Q: What does r²SCAN give for YPdCu4 (#216)?
A: The unscreened plasma energy of free electrons is 4.71 eV, the lowest plasmon is 9.25 eV, the plasmonic quality −ε1/ε2 at 633 nm is 0.08, the sunlight absorbed by an opaque piece is 37 %, the daylight through a 10 nm film is 29 % and the mean interband ε2 from 800 to 2500 nm is 40.

Task: estimate the r²SCAN result for Cu6Zn6Sn (#71).
Answer: unscreened plasma energy of free electrons 5.22 eV, least unscreened plasma energy over polarisations 5.01 eV, lowest plasmon 13.15 eV, plasmonic quality −ε1/ε2 at 633 nm 1.2, sunlight absorbed by an opaque piece 22 % and daylight through a 10 nm film 17 %